Computed values

Sc3Ru3Ge2Si (#189), (10-10) slab, d_slab = 12.0 Å | vdW-DF2 | work function 4.28 eV
YPd2Zn4 (#136), (100) slab, d_slab = 3.7 Å | optB88-vdW | work function 4.03 eV